Computed values

CaCdAsI [Pmm2, orthorhombic] / PBE / average volume per atom 39.8 A^3/atom
ordered Si0.5Ge0.5 [R-3m, rhombohedral] / PBEsol / computed maximum gap around the Fermi energy 0.320 eV / computed HOMO-LUMO gap 0.320 eV [expt.: Si0.5Ge0.5 (alloy, amorphous): optical gap = 1.45 eV (film, hydrogenated a-Si,Ge:H, about 50 at.% Ge, glow discharge, Tauc plot)]
(110)-oriented BeAlB surface [F-43m, cubic], 8.7 Å film / PBEsol / mean NN distance 2.103 Å / film thickness (nucleus to nucleus) 7.148 Å / closest atom–atom distance 2.040 Å
LiInTe2 (lithium indium telluride) [P3m1, trigonal] / PBEsol / formation energy per atom -0.51 eV per atom
(110)-oriented CrTiCN surface [P4/mmm, tetragonal], 8.3 Å film / PBE (remark: doubtful) / mean density of states in a window of roughly ±0.2 eV centred on E_F 0.747 states/eV per atom
InAl2N3 [Cm, monoclinic], neutral nitrogen-site vacancy (site 3 of 6), 36-atom cell / WC (remark: doubtful: the moment doesn't fit the electron count, so bands are partly filled on this k-mesh) / total magnetization of the cell 0.630 μ_B / maximum local spin moment 0.023 μ_B
ZnS (zinc sulfide), thin film exposing the (110) face, about 10 Å thick, with Se for the outermost S / HSEsol / computed band gap E_g 3.18 eV
MgO (magnesium oxide) [P4_2/mnm, tetragonal], neutral magnesium-site vacancy, 32-atom cell / PBEsol / avg. 1NN radial relaxation around the defect (+ outward, − inward) 0.234 Å / maximum host-atom displacement 0.328 Å
Ti2Ni2AlP [R3m, rhombohedral], neutral titanium-site vacancy (4-fold site), 24-atom cell, from the pure elements / PET-OMat-S (machine-learned potential) / E_form 2.98 eV
HfZr2CN2 [P3m1, trigonal], zirconium-site lead (next to 6 N), 1 in 8 / PBEsol / substitution energy E_sub 6.73 eV
W2Si3C5 [R3m, rhombohedral], silicon-site indium (site 2 of 3), 1 in 12 / PBEsol / substitution energy E_sub 3.21 eV
(11-20)-oriented ordered Sn0.5Si0.5C surface [P3m1, trigonal], 8.4 Å film / PBE / computed band gap E_g 0.31 eV